At the GGA-PBEsol level, InAl₅As₃Sb₃ (P3m1, No. 156) shows a lowest zone-center optical phonon frequency (negative if imaginary) of 32.47 cm^-1.